Computed values

| formula | symmetry | system | theory | remark | axial ¹⁰⁷Ag hyperfine coupling b (A∥ = a + 2b) [MHz] |
|---|---|---|---|---|---|
| monoclinic HfO2 | P21/c | interstitial Ag, charge +2, spin 1/2, about Ci symmetry, nucleus: Ag with 4 O at 2.07 Å and 2 Hf at 2.59 Å, part of the defect and with the most spin | r²SCAN on HSE06 geometries | transition-metal guests' couplings missed their lab check; the orbital term is left out, and may be large | 27.1 |